Calculated properties

When a near-interface Ga vacancy, SiO$_{2}$ on the polar faces of Al$_{0.25}$Ga$_{0.75}$N (site 5.8 Å inside Al$_{0.25}$Ga$_{0.75}$N from interface 1, where the metal face (0001) of Al$_{0.25}$Ga$_{0.75}$N meets SiO$_{2}$, with 4 N nearest neighbours) is calculated with HSE06 (remark: one site in one model; not converged with the cell's size; an unsure charge correction; this method missed its lab check), the optical (vertical) defect level for charge -2 → -3, referenced to the valence band edge of Al$_{0.25}$Ga$_{0.75}$N is 3.03 eV, the lattice relaxation energy following the vertical -2 → -3 transition is 0.74 eV, the optical (vertical) defect level for charge -3 → -2, referenced to the valence band edge of Al$_{0.25}$Ga$_{0.75}$N is 1.71 eV, the lattice relaxation energy following the vertical -3 → -2 transition is 0.58 eV and the offset ΔQ of the potential energy minima in the configuration coordinate diagram, -2/-3 is 2.6 amu^½ Å.